{"compound": "amorphous InGaZnO4 with a low mass density of 4.75 g cm⁻³", "system": "Zn atom (neighbours O at 1.89, 1.94, 1.96 and 2.07 Å; nearest metal In at 3.05 Å; 4.71 Å from the defect) at an O vacancy (charge +1; the missing O was bonded to 2 In and 1 Ga; nearest metals Ga at 1.8 Å, In at 2.1 Å, Zn at 3.3 Å, In at 3.5 Å and In at 3.7 Å)", "method": "HSE06 on r²SCAN geometries", "remark": "a learned potential made the glass; this form is never the stable one in HSE06", "s contribution to the local spin moment in the PAW sphere [electrons]": 0.002, "p-projected spin density integrated over the atomic PAW sphere [electrons]": 0.002, "nd↑ − nd↓ in the atom's PAW sphere [electrons]": 0.001}